Calculated properties

reaction of one gaseous WO2Cl2 with 2 gaseous NH3 to give solid tungsten plus one gaseous N2, 2 gaseous HCl and 2 gaseous H2O
functional: optB88-vdW//rev-vdW-DF2
remark: this method missed its lab check, putting depositions too far uphill
ΔE_elec of reaction: 2.70 eV
free energy of reaction, ΔGr, at 200 °C and a partial pressure of 1 bar for each gas: 1.22 eV
free energy of reaction, ΔGr, at 300 °C and a partial pressure of 1 bar for each gas: 0.96 eV
free energy of reaction, ΔGr, at 400 °C and a partial pressure of 1 bar for each gas: 0.70 eV